DFT results

•Si≡O3 defect near the interface of SiO₂ on Si-strained Si₀.₅Ge₀.₅(001), 3.6 Å into the amorphous SiO2 from interface 2, total charge 0, reaction: Si-F + H2O → Si-OH + HF
functional: r2SCAN+rVV10
remark: one path at one site in one model; not checked against measurements
reactant-state energy measured from the neutral passivated site and a gas-phase H₂O molecule at infinite separation: -0.44 eV
transition-state energy relative to the isolated neutral passivated site and gas-phase H₂O: 0.81 eV

SiO₂ on strained Si₀.₇₅Ge₀.₂₅(110), lattice-matched in-plane to Si, Si dangling bond (backed by three Si, a centre of the Pb family) near the interface, 0.9 Å into the Si0.75Ge0.25 from interface 1, total charge 0, reaction: Si-H + H2O → Si-OH + H2
functional: RPBE
remark: one path at one site in one model; not checked against measurements
reactant-state energy measured from the neutral passivated site and a gas-phase H₂O molecule at infinite separation: 0.39 eV
transition-state energy relative to the isolated neutral passivated site and gas-phase H₂O: 1.88 eV
product-state energy referenced to the isolated neutral passivated defect and gaseous H₂O: 0.05 eV

near-interface Ga dangling bond with three N back-bonds at SiO₂ on both polar faces of Al₀.₂₅Ga₀.₇₅N, 0.6 Å into the Al0.25Ga0.75N from interface 1, the metal face, (0001), of Al0.25Ga0.75N against SiO2, total charge 0, reaction: among the atoms of Ga-H + H2O, a step that breaks Ga-H and O-H and forms Ga-O and H-H
functional: RPBE
remark: one path at one site in one model; not checked against measurements
reactant-state energy measured from the neutral passivated site and a gas-phase H₂O molecule at infinite separation: -1.29 eV
product-state energy referenced to the isolated neutral passivated defect and gaseous H₂O: -0.54 eV

interfacial Si dangling bond with two Si and one Ge neighbours at HfO₂/SiO₂ on Si₀.₇₅Ge₀.₂₅(001) coherently strained to Si, 0.4 Å into the Si0.75Ge0.25 from interface 1, the upper (001) face of Si0.75Ge0.25 against SiO2, total charge 0, reaction: Si-H + H2O → Si-OH + H2
functional: HISS
remark: one path at one site in one model; the molecule starts bonded to another atom; not checked against measurements
reactant-state energy measured from the neutral passivated site and a gas-phase H₂O molecule at infinite separation: -1.59 eV